Q: What does DFT (PBE) give for InGaN2 (I-42d)?
A: The cell volume per atom is 13.8 Å^3/atom.

Q: What does PET-MAD-S 1.6 (machine-learned potential) give for a CaAu2Cd(110) slab (Fm-3m) (4.9-Å-thick slab)?
A: The surface formation energy is 0.70 J m-2.

Task: estimate the DFT (PBEsol) result for a neutral Al vacancy (site 2 of 2) in GaAl2BAs4 (Cm) (32-atom cell) (remark: doubtful).
Answer: M_tot per cell 0.926 μB

Q: What does AM05 give for a SrMgSeTe(11-20) slab (R3m) (8.7-Å-thick slab)?
A: The calculated Eg is 1.93 eV.